Computed values

## solid Sr(C5Me5)2(thf)2, C2/c molecular crystal with 4 formula units in the primitive unit cell
rev-vdW-DF2 results
mean Sr-O bond length: 2.595 Å
mean Sr-C bond length: 2.862 Å
shortest intermolecular C-H contact: 2.38 Å
shortest intermolecular H-H contact: 2.17 Å
shortest intermolecular C-C contact: 3.37 Å